Computed values

SrAg2GaSi, (100) film, about 9 Å thick (on the ordered crystal's own axes), with Au for the outermost Ag | r²SCAN | density of states within about 0.2 eV of the Fermi level: 0.330 states/eV per atom
tetragonal RuLaAsO (space group P4/nmm) | r²SCAN | density of states within about 0.2 eV of the Fermi level: 0.253 states/eV per atom
(1 0 0)-oriented tetragonal BiSr₃S₄ surface (space group I4/mmm), 6.0 Å thick layer | GGA-PBEsol | density of states within about 0.2 eV of the Fermi level: 0.385 states/eV per atom
TiAuAl (space group P63/mmc), (11-20) surface, 4.4 Å film | HSE | density of states within about 0.2 eV of the Fermi level: 0.782 states/eV per atom
(1 0 0)-oriented tetragonal V₈N surface (space group P4₂/mnm), 12.9 Å thick layer | HSE | density of states within about 0.2 eV of the Fermi level: 0.717 states/eV per atom
tetragonal Cu₄Ni₄Pd (space group I4/mmm) | GGA-PBEsol | density of states within about 0.2 eV of the Fermi level: 1.194 states/eV per atom | spin polarisation near the Fermi level: -48.49 % | shear modulus (Hill average): 73.50 GPa | Young's modulus (Hill average): 196.0 GPa | elastic constant C11: 317.0 GPa | elastic constant C12: 102.1 GPa
RuLa₅Te₄, film with its surfaces parallel to the (001) planes, ≈10-Å-thick layer with the outermost Ru substituted by Ir, indices in the ordered crystal's lattice basis | TM | density of states within about 0.2 eV of the Fermi level: 0.849 states/eV per atom
(0 0 1)-oriented orthorhombic Ru₃Cr surface (space group Pmmn), 13.8 Å thick layer | GGA-PBEsol | density of states within about 0.2 eV of the Fermi level: 0.959 states/eV per atom
tetragonal Os₂YSi₂ (space group I4/mmm) | GGA-PBEsol | density of states within about 0.2 eV of the Fermi level: 0.582 states/eV per atom
rhombohedral Ni₂Co₂Fe (space group R3m) | vdW-DF2 | density of states within about 0.2 eV of the Fermi level: 1.230 states/eV per atom | spin polarisation near the Fermi level: -60.33 % | largest spin moment on one atom: 2.245 μB
(0 0 1)-oriented tetragonal Sc₂As surface (space group P4/nmm), 22.3 Å thick layer | GGA-PBEsol | density of states within about 0.2 eV of the Fermi level: 0.879 states/eV per atom
SrZn, (001) film, about 12 Å thick, with Hg for the outermost Zn | optB88-vdW | density of states within about 0.2 eV of the Fermi level: 0.917 states/eV per atom
MgY2 (space group P4/mmm), (110) surface, 5.2 Å film | WC | density of states within about 0.2 eV of the Fermi level: 1.497 states/eV per atom
AgAuCaSr, film with its surfaces parallel to the (110) planes, thickness ~8 Å, Cu replacing the outermost Ag atoms | HISS | density of states within about 0.2 eV of the Fermi level: 0.562 states/eV per atom
(0 0 1)-oriented B1 UAs surface, 8.5 Å thick layer | GGA-PBEsol | density of states within about 0.2 eV of the Fermi level: 2.981 states/eV per atom | spin polarisation near the Fermi level: 79.81 % | largest spin moment on one atom: 1.970 μB
(0001)-oriented rhombohedral Ni₂IrSc₄ surface (space group R3̄m), 21.5 Å thick layer | mBEEF | density of states within about 0.2 eV of the Fermi level: 0.500 states/eV per atom
Mg4GaSn (space group P4/mmm), (101) surface, 15.2 Å film | HSE (remark: doubtful) | density of states within about 0.2 eV of the Fermi level: 0.309 states/eV per atom
ScAl2Si2 (space group P-3m1) | GGA-PBEsol | density of states within about 0.2 eV of the Fermi level: 0.364 states/eV per atom
tetragonal YB₂C₂ (space group I4/mcm) | GGA-PBEsol | density of states within about 0.2 eV of the Fermi level: 0.171 states/eV per atom
InRh₂Ta₂, film with its surfaces parallel to the (001) planes, ≈8-Å-thick layer with the outermost Ta substituted by Mo, indices in the ordered crystal's lattice basis | HSE | density of states within about 0.2 eV of the Fermi level: 1.126 states/eV per atom
MoIr5 (space group C2/m), (010) surface, 5.8 Å film | HSE12+SOC | density of states within about 0.2 eV of the Fermi level: 0.690 states/eV per atom
(1 0 1)-oriented tetragonal CoTa₄Si surface (space group P4/mcc), 3.9 Å thick layer | HISS | density of states within about 0.2 eV of the Fermi level: 0.661 states/eV per atom
(1 1 0)-oriented cubic CoMnNbHf surface (space group F4̄3m), 8.7 Å thick layer | r2SCAN+rVV10 | density of states within about 0.2 eV of the Fermi level: 0.691 states/eV per atom | spin polarisation near the Fermi level: -0.67 % | largest spin moment on one atom: 3.600 μB
(112̄0)-oriented rhombohedral ordered In₀.₈Ga₀.₂Te₀.₆Se₀.₄ surface (space group R3̄m), 6.3 Å thick layer | HSE | density of states within about 0.2 eV of the Fermi level: 0.190 states/eV per atom